Calculated properties

reactant complex of the gas-phase protolysis Ir(MeCp)(chd) + HBr → Ir(chd)Br + MeCpH, singlet; MeCpH: 1-methylcyclopentadiene, chd: 1,3-cyclohexadiene; ωB97X-D3(BJ); separation of the hydrogen and carbon atoms between which the reaction forms a bond 2.62 Å; Mayer bond order for the hydrogen–carbon bond established in the course of the reaction 0.00